Simulation summary

We ran Stillinger-Weber (force field) on Zn₆SeSTe₄ (C222, No. 21) and found that its volume is 26 Å³ per atom.
When silver yttrium gold chloride (Ag₂YAuCl₆) (Fm3̄m, No. 225) is calculated with PW91, the volume is 29 Å³ per atom.
We ran rSCAN on ordered In₀.₅Ga₀.₅As₀.₅Sb₀.₅ (Pmm2, No. 25) (remark: doubtful: it includes the strain energy of another functional's geometry) and found that its formation energy is -0.3 eV per atom.
We ran HSEsol on a nanosheet of titanium vanadium sulfide (TiVS₄) (remark: doubtful) and found that its largest spin moment on one atom is 1.341 μB.
We ran GGA-PBE on hcp Zn (at a pressure of 10 GPa) and found that its density of states within about 0.2 eV of the Fermi level is 0.192 states/eV per atom.
We ran r²SCAN on Li₂GeO₃ (Cmc2₁, No. 36) (+1% biaxial strain in (010), no Poisson relaxation) and found that its electron effective mass is 0.53 electron masses.
When zirconium titanium cobalt silicide (ZrTi₂CoSi₄) (Pmm2, No. 25) is calculated with GGA-PBEsol, the volume is 15 Å³ per atom.
We ran GGA-PBEsol on gallium scandium oxide (GaScO₃) (R3, No. 146) and found that its lattice constant a is 5.239 Å, its lattice constant c is 13.90 Å, its density is 4.905 g/cm³ and its mean distance to the nearest neighbour is 1.977 Å.
We ran rigid-ion Morse (force field) on ordered Ba₀.₅Sr₀.₅Zr₀.₅Ti₀.₅O₃ (Pmmm, No. 47) and found that its volume is 13 Å³ per atom.
We ran GGA-PBEsol on ordered MgS₀.₅Te₀.₅ (P3m1, No. 156) and found that its volume is 28 Å³ per atom.
We ran GGA-PBEsol on cadmium tin oxide (CdSnO₃) (C2/m, No. 12) (+2.4% biaxial strain parallel to (100)) (remark: doubtful) and found that its hole mass (harmonic mean over directions) is 2.622 m_e.
When niobium phosphide (NbP) (Fm3̄m, No. 225) is calculated with r²SCAN, the density of states within about 0.2 eV of the Fermi level is 0.685 states/eV per atom and the mean Fermi velocity is 7.401 10⁵ m/s.
When InGa₂BAs₄ (P3m1, No. 156) is calculated with r²SCAN, the formation energy is -0.1 eV per atom.
When CaPbSn2O6 (P4/mmm) is calculated with GGA-PBEsol, the calculated smallest direct gap is 2.537 eV.
When ScTaAg2Ga2 (Pmc21) is calculated with DFT-LDA (remark: doubtful: it includes the strain energy of another functional's geometry), the formation energy is -0.2 eV per atom.
We ran DFT-LDA on ordered W₀.₅Mo₀.₅O₃ (Pmm2, No. 25) and found that its volume is 14 Å³ per atom.
We ran GGA-PBE on zinc-blende Si₀.₅Ge₀.₅ (-1.2% biaxial strain parallel to (110)) and found that its energy relative to the unstrained cell is 3.574 meV/atom and its mean in-plane stress, positive in tension is -2.166 GPa.
We ran MACE-MPA-0 (machine-learned potential) on intermetallic Fe₉PtNi₂ (P4/mmm, No. 123) and found that its formation energy is 0.0 eV per atom.
When rhombohedral GeSe (R3m, No. 160) is calculated with PW91, the elastic constant C33 is 37.13 GPa, the elastic constant C44 is 27.93 GPa, the Poisson's ratio (Hill average) is 0.227, the longitudinal speed of sound in a polycrystal is 3.641 km/s, the transverse speed of sound in a polycrystal is 2.164 km/s and the elastic Debye temperature is 248.4 K.
When intermetallic RuCo₅Ni (Cm, No. 8) is calculated with PET-OMat-S (machine-learned potential), the volume is 11 Å³ per atom.
We ran MACE-MPA-0 (machine-learned potential) on intermetallic MoPb₂ (P6₄22, No. 181) (-2.25% strain along [11̄00], no Poisson relaxation) and found that its energy relative to the unstrained cell is 3.847 meV/atom and its uniaxial stress, positive in tension is -2.626 GPa.
When cobalt zinc oxide (CoZnO₂) (P3m1, No. 156) (P3m1 configuration, 17% heteroatomic pairs) is calculated with GGA-PBEsol (remark: doubtful), the density of states within about 0.4 eV of the Fermi level is 0.549 states/eV per atom, the spin polarisation near the Fermi level is -70.50 % and the energy relative to the P3m1 order with 33% unlike pairs is -12.64 meV/atom.
When ordered InSe₀.₇₅S₀.₂₅ (P3m1, No. 156) (+1% biaxial strain parallel to (0001)) is calculated with SevenNet-0+D3(BJ) (machine-learned potential), the energy relative to the unstrained cell is 1.536 meV/atom and the mean in-plane stress, positive in tension is 0.825 GPa.
We ran GGA-PBEsol on ordered Cd₀.₅Zn₀.₅Te (P6₃mc, No. 186) and found that its calculated band gap is 0.5 eV.